Calculated properties

GGA-PBE gives a CoGeNiSi(100) slab in P2₁, No. 4 (t_film = 9.1 Å) a density of states within about 0.2 eV of the Fermi level of 0.544 states/eV per atom.
GGA-PBEsol gives a CGeSi₂(112̄0) slab in P3m1, No. 156 (t_film = 8.5 Å) (remark: doubtful) a density of states within about 0.2 eV of the Fermi level of 0.170 states/eV per atom.
SCAN gives a dhcp aluminum(0001) slab (t_film = 16.5 Å) a density of states within about 0.2 eV of the Fermi level of 0.403 states/eV per atom.
AM05 predicts that NiPtV in C2/c, No. 15 has a density of states within about 0.2 eV of the Fermi level of 0.769 states/eV per atom.
r2SCAN+SOC predicts that TaSnS2Se2 in Pm has a density of states within about 0.2 eV of the Fermi level of 0.399 states/eV per atom.
vdW-DF-C09 gives a nanosheet of NbTe₄W in Cm, No. 8 (3L) a density of states within about 0.2 eV of the Fermi level of 0.548 states/eV per atom.
GGA-PBEsol predicts that a (0001) film of LiHg3 (about 7 Å thick, with Cu for the outermost Hg) (remark: doubtful) has a density of states within about 0.2 eV of the Fermi level of 0.321 states/eV per atom.
DFT-LDA gives a nanosheet of HfSeTe in P3m1, No. 156 (3L) a density of states within about 0.2 eV of the Fermi level of 0.210 states/eV per atom.
GGA-PBEsol predicts that an As₃Cd₄Rb(112̄0) slab in R3̄m, No. 166 (t_film = 11.2 Å) has a density of states within about 0.2 eV of the Fermi level of 0.075 states/eV per atom.
GGA-PBEsol predicts that a (100) film of Ta3B2 (about 9 Å thick) has a density of states within about 0.2 eV of the Fermi level of 0.527 states/eV per atom.
GGA-PBE gives a MoN₂Ru(100) slab in Pnnm, No. 58 (t_film = 4.9 Å) a density of states within about 0.2 eV of the Fermi level of 0.719 states/eV per atom.
PW91 gives the (0001) surface of Cu3Ga in P63/mmc (4.3 Å film) (remark: doubtful) a density of states within about 0.2 eV of the Fermi level of 0.264 states/eV per atom.